* CaPd2Zn [R-3m]: r²SCAN imaginary part of the interband dielectric function at 0.5 eV 56, imaginary part of the interband dielectric function at 0.75 eV 24, imaginary part of the interband dielectric function at 1 eV 10, imaginary part of the interband dielectric function at 1.25 eV 5.4, imaginary part of the interband dielectric function at 1.5 eV 3.6, imaginary part of the interband dielectric function at 2 eV 7.1